First-principles data

Formula & Symmetry & System & Theory & Remark & Result \\
\hline
brannerite-type manganese metavanadate & C2/m & calculated at 300 K & r2SCAN+U & - & Λ$_{median}$ of heat-carrying phonons 4.3 nm; thermal-conductivity-weighted median phonon group velocity 3.1 km s⁻¹; thermal-conductivity-weighted median phonon lifetime 1.6 ps \\
monoclinic antimony trisulfide & P2$_{1}$/c & - & r2SCAN+SOC & - & intrinsic conductivity per unit relaxation time (σ/τ) along the best-conducting principal axis at T = 900 K 0.00022 ×10¹⁸ per Ω m s; relaxation-time-normalized conductivity at 900 K (undoped, second-highest principal value) 0.00012 ×10¹⁸ per Ω m s; undoped σ/τ along the least conducting axis at 900 K 0.00011 ×10¹⁸ per Ω m s \\
hexagonal CaHgSn & P6$_{3}$mc & electron transport & r2SCAN+SOC & The undoped crystal's own electrons and holes change the coefficient by 10 μV/K or more up to 10²¹ per cm³ at 300 K, up to 10²¹ at 600 K and up to 10²¹ at 900 K, and the second set's often at heavier doping and lower temperature too. Those values hang on the overlap, and on giving electrons and holes the same relaxation time. r2SCAN can close a real gap. HSE06 gives these bands no gap & Seebeck coefficient at 600 K and a carrier concentration of 1e+18 cm⁻³ -57 μV/K; Seebeck coefficient at 600 K and a carrier concentration of 1e+19 cm⁻³ -59 μV/K; Seebeck coefficient at 600 K and a carrier concentration of 1e+20 cm⁻³ -68 μV/K; Seebeck coefficient at 600 K and a carrier concentration of 1e+21 cm⁻³ -72 μV/K \\
trigonal InGeO$_{3}$ & P$\bar{3}$1m & electron transport & HSE06+SOC & - & Seebeck coefficient at room temperature and a carrier concentration of 1e+18 cm⁻³ -323 μV/K; Seebeck coefficient at room temperature and a carrier concentration of 1e+19 cm⁻³ -144 μV/K; Seebeck coefficient at room temperature and a carrier concentration of 1e+20 cm⁻³ -38 μV/K \\
cubic BaSrAuAs & F$\bar{4}$3m & - & r2SCAN and r2SCAN+rVV10 & - & high-frequency dielectric constant 16.5; ionic permittivity 14.3; RI 4.06; birefringence δ 0.000; below-gap reflectance 0.366; clamped-ion polarisability 23.3 Å³ per formula unit \\
monoclinic Ba$_{2}$ZnO$_{3}$ & C2/c & - & r²SCAN & - & coefficient of thermal expansion (CTE) in the a direction at room temperature 14.7 ppm/K; linear thermal expansion coefficient α$_{b}$ at room temperature 9.2 ppm/K; c-axis CTE at room temperature 14.6 ppm/K \\
Ca5Pd2 & C2/c & - & r²SCAN & - & unscreened plasma frequency 2.8 eV; root-mean-square Fermi velocity 0.38 ×10⁶ m/s; D(E$_{F}$) including both spins 0.63 per eV per atom; electron-phonon coupling strength 0.20; transport e-ph coupling strength (λ$_{tr}$) 0.19; phonon energy at 50% of the integrated transport EPC strength λ$_{tr}$ 9.3 meV \\
tetragonal Sc$_{5}$Sb$_{4}$S & I4/mmm & - & r²SCAN & - & mean vibrational wavenumber of the Sc sublattice 176 cm⁻¹; mean vibrational wavenumber of the Sb sublattice 125 cm⁻¹; mean vibrational wavenumber of the S sublattice 190 cm⁻¹ \\